crystal & space group & case & theory & result \\
\hline
La2RhCu2 & Cmcm & (010) face & RPBE & RPBE E_ads(N2, molecular) -0.21 eV \\
Ni6Mo2Sb2O17 & R32 & - & r²SCANh & formation energy from the elements -1.67 eV/atom \\
Cu3AuI4 & P-43m & (331) face & r²SCAN+rVV10 & surface energy per unit area 0.21 J/m2 \\
W6O17 & P2/m & - & DFT-r2SCAN & bulk modulus B 172 GPa \\
ordered Mg0.5Zn0.5O & Pna21 & - & r²SCAN+rVV10 & formation energy from the elements -2.28 eV/atom \\
ordered Sc2Se2.5S0.5 & F222 & - & r²SCAN+rVV10 & crystal density 4.31 g cm⁻³; energy relative to competing phases 6 meV per atom; cohesive energy 5.35 eV/atom \\
Co9Ti3Si16B2O50 & Cm & - & r²SCAN+U+rVV10 & bulk modulus B 67 GPa \\
Ag7ZnGa7ReTe4S12 & P1 & - & DFT-r2SCAN & crystal density 5.34 g cm⁻³; cohesive energy 3.35 eV/atom \\
YCuAs2 & P4/nmm & - & r²SCAN+rVV10 & magnetization M 0.00 μB/atom \\
CsPdCu4AuP2 & P4/mmm & - & DFT-r2SCAN & calculated band gap Eg 0.00 eV \\
TiTa3C4 & Pm-3m & (100) face & DFT-r2SCAN & surface energy per unit area 1.69 J/m2 \\
Y2O2Se & P-3m1 & - & DFT-r2SCAN & average volume per atom 17.3 A^3/atom \\
LaZn3Al2 & Cmmm & - & DFT-r2SCAN & average volume per atom 18.6 A^3/atom \\
Hf3Sb2N2 & R-3m & - & a learned potential & energy above this phase of the lowest-lying other polymorph found by crystal structure prediction (both optimised with a machine-learned force field) -16 meV per atom \\
Hf3W2(PO4)6 & R3 & neutral tungsten vacancy (V_W), W-rich growth conditions & r²SCAN+U & formation energy E_f -0.72 eV \\
LiB6C & Amm2 & (010) face & DFT-r2SCAN & ionisation energy 3.98 eV \\